Calculated properties

1. RuPd2Ni3Si3 (space group Amm2): r2SCAN meta-GGA lattice parameter along the a axis 3.619 Å, b 10.03 Å, c 6.101 Å, crystallographic density Dx 8.615 g/cm3, average nearest-neighbour interatomic distance 2.325 Å
2. InGa3P4 (space group R3m, no. 160), +2.4% uniaxial deformation along [1-100]: GGA-PBE lattice parameter along the a axis 4.036 Å, c 38.88 Å, crystallographic density Dx 4.130 g/cm3, average nearest-neighbour interatomic distance 2.403 Å, minimum first-shell distance around P 2.374 Å, d_max from P to its first coordination shell 2.571 Å
3. InGaAl2Se6 (space group R3), +2% uniaxial strain along [11-20]: GGA-PBEsol lattice parameter along the a axis 6.536 Å, c 17.53 Å, crystallographic density Dx 5.398 g/cm3, average nearest-neighbour interatomic distance 2.547 Å, minimum first-shell distance around Se 2.524 Å, d_max from Se to its first coordination shell 2.851 Å
4. neodymium oxybromide (space group Cmme, no. 67), +1.5% uniaxial deformation along [100]: GGA-PBEsol lattice parameter along the a axis 5.618 Å, b 5.717 Å, c 7.334 Å, crystallographic density Dx 6.772 g/cm3, average nearest-neighbour interatomic distance 2.603 Å, minimum first-shell distance around O 2.318 Å